First-principles data

InSb3Se3Te3 (Cm), sheet, 1 layer
functional: PBE+D3(BJ)
mean distance to the nearest neighbour: 2.846 Å
height between the outermost atoms: 7.307 Å
lattice constant a: 4.129 Å
lattice constant b: 7.092 Å

CsNbF6 (R-3), (11-20) surface, 8.0 Å film
functional: DFT (PBEsol)
mean distance to the nearest neighbour: 2.039 Å
distance between the film's outermost nuclei: 6.879 Å
shortest distance between two atoms: 1.884 Å

AlLiO2 (P41212), (001) surface, film 9.4 angstroms in thickness
functional: DFT (PBE)
mean distance to the nearest neighbour: 1.776 Å
distance between the film's outermost nuclei: 8.052 Å
shortest distance between two atoms: 1.676 Å

2H-TaS2, 2D form, 3-layer
functional: PBE+D3(BJ)
mean distance to the nearest neighbour: 2.468 Å
height between the outermost atoms: 15.19 Å
mean spacing of the layers: 6.022 Å